{"compound": "tetragonal CoAcPH", "space_group": "P4/nmm", "method": "r²SCAN", "E_form [eV/atom]": -0.91}
{"compound": "monoclinic V₂TiBaO₈", "space_group": "C2/m", "method": "r²SCAN", "E_form [eV/atom]": -2.98}
{"compound": "monoclinic Y₄Sb₂PS", "space_group": "P2/m", "method": "r²SCAN+rVV10", "E_form [eV/atom]": -1.73}
{"compound": "orthorhombic AmBe₂Si₂O₇", "space_group": "Pmn2₁", "method": "r²SCAN", "E_form [eV/atom]": -3.03}
{"compound": "tetragonal Fe₂LaGeP", "space_group": "I4mm", "method": "r²SCAN", "E_form [eV/atom]": -0.66}
{"compound": "monoclinic PbCo₃P₄O₁₄", "space_group": "P2₁/c", "method": "r²SCAN+U", "E_form [eV/atom]": -2.17}
{"compound": "K2CrOF5", "space_group": "Cmcm", "method": "r²SCAN+U", "E_form [eV/atom]": -2.74}
{"compound": "orthorhombic Zn₈Au₂Cu₃", "space_group": "Cmmm", "method": "r²SCAN", "E_form [eV/atom]": -0.08}
{"compound": "CuCoSe4", "space_group": "P21/c", "method": "r²SCAN", "E_form [eV/atom]": -0.23}
{"compound": "monoclinic Na₃YP₂O₈", "space_group": "C2/m", "method": "r²SCAN", "E_form [eV/atom]": -2.77}
{"compound": "orthorhombic NiZr₃Ge₂", "space_group": "Pnma", "method": "r²SCAN", "E_form [eV/atom]": -0.81}
{"compound": "orthorhombic AlMg₃", "space_group": "Imm2", "method": "r²SCAN", "E_form [eV/atom]": 0.03}
{"compound": "monoclinic ZrCu₂Te₂Se", "space_group": "C2/m", "method": "r²SCAN", "E_form [eV/atom]": -0.70}
{"compound": "tetragonal TcBa₂O₄", "space_group": "I4/mmm", "method": "r²SCAN", "E_form [eV/atom]": -2.57}
{"compound": "tetragonal SnTl₄Se₃", "space_group": "I4/mcm", "method": "r²SCAN+rVV10", "E_form [eV/atom]": -0.41}
{"compound": "NaMoO3(IO3)", "space_group": "P21", "method": "r²SCAN", "E_form [eV/atom]": -1.45}
{"compound": "monoclinic InSBr", "space_group": "P2₁/c", "method": "r²SCAN+rVV10", "E_form [eV/atom]": -0.88}
{"compound": "tetragonal Ga₂RhTa", "space_group": "P4/mmm", "method": "r²SCAN", "E_form [eV/atom]": -0.44}
{"compound": "orthorhombic PdCaGe₂", "space_group": "Cmcm", "method": "r²SCAN", "E_form [eV/atom]": -0.64}
{"compound": "monoclinic CdCaBr₄", "space_group": "C2/m", "method": "r²SCAN+rVV10", "E_form [eV/atom]": -1.66}
{"compound": "VCuGa2", "space_group": "P4/mmm", "method": "r²SCAN", "E_form [eV/atom]": -0.21}
{"compound": "monoclinic Nd₂NF₃", "space_group": "C2/m", "method": "r²SCAN", "E_form [eV/atom]": -3.53}
{"compound": "Ba4PdCuZn2", "space_group": "P-6m2", "method": "r²SCAN+rVV10", "E_form [eV/atom]": -0.26}
{"compound": "monoclinic ThCaLi₂Te₄", "space_group": "P2/m", "method": "r²SCAN+rVV10", "E_form [eV/atom]": -1.44}
{"compound": "orthorhombic V₃F₁₀", "space_group": "Pmma", "method": "r²SCAN+U", "E_form [eV/atom]": -3.06}
{"compound": "hexagonal Al₃PdIr₂Hf₃", "space_group": "P6̄2m", "method": "r²SCAN", "E_form [eV/atom]": -0.95}
{"compound": "orthorhombic Rh₂MgSr₂", "space_group": "Immm", "method": "r²SCAN", "E_form [eV/atom]": -0.31}
{"compound": "BaMg2Au4Al", "space_group": "R-3m", "method": "r²SCAN", "E_form [eV/atom]": -0.59}
{"compound": "triclinic V₄OF₁₁", "space_group": "P1", "method": "r²SCAN+U", "E_form [eV/atom]": -3.12}
{"compound": "tetragonal NiSr₂SbO₆", "space_group": "I4/m", "method": "r²SCAN+U", "E_form [eV/atom]": -2.21}
{"compound": "tetragonal NiZr₅", "space_group": "P4/mmm", "method": "r²SCAN", "E_form [eV/atom]": -0.09}
{"compound": "triclinic EuB₂O₄Cl", "space_group": "P1̄", "method": "r²SCAN", "E_form [eV/atom]": -2.69}